[DFT-HSE06] tetragonal ordered RbMgBr0.5Cl2.5 in P4/mmm: computed band-gap energy = 4.7 eV
[DFT-HSE06] AgZn2InS4 in Pc: computed band-gap energy = 2.2 eV [lab value: Ag0.5In0.5ZnS2 (alloy): optical gap 1.95 eV (solid solution of ZnS and AgInS2)]
[DFT-HSE06] orthorhombic Mn2O5Ti in Cmc2_1: computed band-gap energy = 2.2 eV
[r2SCANh] monoclinic Ag15Ir15Pd2S32 in Pm: computed band-gap energy = 0.8 eV
[r2SCAN+U] triclinic MoO6Zr2 in P-1: computed band-gap energy = 1.5 eV
[r2SCAN+rVV10] Yb3SiO in Pnma: computed band-gap energy = 0.0 eV
[r2SCAN+rVV10] monoclinic MoS8Ta3 in Pm: computed band-gap energy = 0.0 eV
[DFT-HSE06] triclinic Cu7GeHfMo3O20 in P1: computed band-gap energy = 2.8 eV